clean m-HfO2(001), Cl atom (bonded to 2 Hf of the surface) of reacted TiCl4 (split into Cl3Ti (on Hf and O) and Cl (on Hf)), surface coverage 0.95 nm⁻² by HSE06 ΔSCF on r2SCAN+rVV10 geometries (remark: its lab check passed, but had no case like this; the surface is metastable, as it has a lower form; other products may be lower) → BE(Cl 2p3/2) relative to E_vac of the surface prior to adsorption (single-line experimental calibration) 203.73 eV
clean CoSi2(111) surface with Si–Co–Si trilayer termination, Cl atom (bonded to Ti; Cl-Ti 2.24 Å) of intact adsorbed TiCl4, surface coverage 0.91 nm⁻² by RPBE ΔSCF on r2SCAN+rVV10 geometries (remark: its lab check passed, but had no case like this; at best metastable, as a reacted form is lower) → binding energy Eb of the chlorine 2p3/2 level with respect to the Fermi energy after calibration to one experimental line 197.91 eV
bare cubic TaN(100), distorted, Cl atom (bonded to Mo, and to Ta of the surface; one of 2 alike) of intact adsorbed MoO2Cl2, coverage 0.65 per nm² by PBEsol ΔSCF on r2SCAN+rVV10 geometries (remark: its lab check passed, but had no case like this; the thin slab distorts; the surface is metastable, as it has a lower form; the slab is probably too thin, so it may be 0.4 eV off) → binding energy Eb of the chlorine 2p3/2 level with respect to the Fermi energy after calibration to one experimental line 199.23 eV
bare (010) surface of NiSi (space group Pnma, b < a and b < c), Cl atom (bonded to Sn) of intact adsorbed SnCl4, surface coverage 0.89 nm⁻² by PBEsol ΔSCF on r2SCAN+rVV10 geometries (remark: its lab check passed, but had no case like this; the thin slab distorts; the surface is metastable, as it has a lower form; partly dissociated, with a bond stretched by over 18%; at best metastable, as a reacted form is lower; a charge-transfer final state, so the main line may lie higher) → binding energy Eb of the chlorine 2p3/2 level with respect to the Fermi energy after calibration to one experimental line 198.36 eV
(2×2)-O_hcp/Ru(0001) at θ_O = 0.25, Cl atom (bonded to 3 Ru of the surface) of reacted SiHCl3 (split into Cl2Si (on O and Ru), H (on Ru) and Cl (on Ru)), surface coverage 0.99 nm⁻² by RPBE ΔSCF on r2SCAN+rVV10 geometries (remark: its lab check passed, but had no case like this; other products may be lower) → binding energy Eb of the chlorine 2p3/2 level with respect to the Fermi energy after calibration to one experimental line 198.72 eV
NiAl(110) (clean surface), Cl atom (in Cl3Si; bonded to Si; one of 2 alike) of reacted SiCl4 (split into Cl3Si (on Al and Ni) and Cl (on Al and Ni)), surface coverage 1.08 nm⁻² by RPBE ΔSCF on r2SCAN+rVV10 geometries (remark: its lab check passed, but had no case like this; other products may be lower) → binding energy Eb of the chlorine 2p3/2 level with respect to the Fermi energy after calibration to one experimental line 199.11 eV
(101)-oriented α-cristobalite SiO2 with a single-silanol surface concentration of 4.9 × 10¹⁴ cm⁻², Cl atom (in BClHO; bonded to B) of the adsorbed product of the step O-BCl2* + H2O → O-BCl(OH)* + HCl (earlier: BCl3 binds at O-H and loses Cl as HCl), surface coverage 0.61 nm⁻² by r2SCAN ΔSCF on r2SCAN+rVV10 geometries (remark: its lab check passed, but had no case like this; the product may have lower forms) → BE(Cl 2p3/2) relative to E_vac of the surface prior to adsorption (single-line experimental calibration) 205.78 eV
clean Mo(110) surface, Cl atom (in Cl4Mo; bonded to Mo, and to Mo of the surface; one of 2 alike) of the adsorbed product of the step MoCl5 → MoCl4* + Cl*, surface coverage 0.89 nm⁻² by r2SCAN ΔSCF on r2SCAN+rVV10 geometries (remark: its lab check passed, but had no case like this; the product may have lower forms) → binding energy Eb of the chlorine 2p3/2 level with respect to the Fermi energy after calibration to one experimental line 198.89 eV
amorphous Al2O3 with 7.2 OH per nm², Cl atom (bonded to Si; accepting an H bond from O) of intact adsorbed SiH2Cl2, coverage 0.90 per nm² by HSE06 ΔSCF on r2SCAN+rVV10 geometries (remark: its lab check passed, but had no case like this; one small patch, and a learned potential made the glass; the surface is metastable, as it has a lower form; a bond of the surface opens) → BE(Cl 2p3/2) relative to E_vac of the surface prior to adsorption (single-line experimental calibration) 204.83 eV
Si(100)-(2×1), with one H on each dimer atom, Cl atom (in Cl3Ga; bonded to Ga, and to Si of the surface) of reacted GaCl3 (inserted into a surface Si-Si bond), coverage 0.85 per nm² by PBEsol ΔSCF on r2SCAN+rVV10 geometries (remark: its lab check passed, but had no case like this; other products may be lower) → BE(Cl 2p3/2) relative to E_vac of the surface prior to adsorption (single-line experimental calibration) 204.38 eV
(2×2) phase of fcc-site O on Ir(111) at 1/4 ML coverage, Cl atom (bonded to Si; one of 3 alike) of intact adsorbed SiCl4, surface coverage 0.98 nm⁻² by r2SCAN ΔSCF on r2SCAN+rVV10 geometries (remark: its lab check passed, but had no case like this; at best metastable, as a reacted form is lower) → binding energy Eb of the chlorine 2p3/2 level with respect to the Fermi energy after calibration to one experimental line 200.12 eV
clean Al(111) surface, Cl atom (bonded to Mo, and to Al of the surface; one of 2 alike) of intact adsorbed MoO2Cl2, surface coverage 0.91 nm⁻² by PBEsol ΔSCF on r2SCAN+rVV10 geometries (remark: its lab check passed, but had no case like this; partly dissociated, with a bond stretched by over 18%; at best metastable, as a reacted form is lower) → binding energy Eb of the chlorine 2p3/2 level with respect to the Fermi energy after calibration to one experimental line 198.66 eV
pristine p(2×2)-reconstructed Ge(100) with buckled dimers, Cl atom (bonded to Ge of the surface) of reacted SiCl4 (split into Cl3Si (on Ge) and Cl (on Ge)), surface coverage 0.78 nm⁻² by r2SCAN ΔSCF on r2SCAN+rVV10 geometries (remark: its lab check passed, but had no case like this; other products may be lower) → BE(Cl 2p3/2) relative to E_vac of the surface prior to adsorption (single-line experimental calibration) 203.08 eV
AlN(0001), with NH2 on three in four of the top Al atoms and NH3 on the rest, Cl atom (bonded to Al; accepting an H bond from N; one of 3 alike) of intact adsorbed AlCl3, coverage 1.00 per nm² by HSE06 ΔSCF on r2SCAN+rVV10 geometries (remark: its lab check passed, but had no case like this; the slab has an unscreened polarization field; the slab's own field lowers the top's lines by roughly 0.55 eV against the substrate's) → BE(Cl 2p3/2) relative to E_vac of the surface prior to adsorption (single-line experimental calibration) 201.29 eV
gaseous aluminium trichloride dimer (Al2Cl6), Cl atom (bonded to Al; one of 4 alike), free gas-phase molecule by HSE06 ΔSCF on r2SCAN+rVV10 geometries (remark: its lab check passed, but lacked some of these elements) → vacuum-referenced Cl 2p3/2 core-level binding energy calibrated against one experimental peak 206.15 eV, Cl 2p3/2 XPS chemical shift referenced to the Cl atom bonded to H in the free HCl molecule -1.24 eV
hydroxylated anatase TiO2(001), with 4.7 terminal OH per nm², Cl atom (in Cl3Hf; bonded to Hf; Cl-Hf 2.34 Å) of the adsorbed product of the step O-H* + HfCl4 → O-HfCl3* + HCl, coverage 0.78 per nm² by HSE06 ΔSCF on r2SCAN+rVV10 geometries (remark: its lab check passed, but had no case like this; the real surface's full reconstruction is left out; the product may have lower forms) → BE(Cl 2p3/2) relative to E_vac of the surface prior to adsorption (single-line experimental calibration) 204.58 eV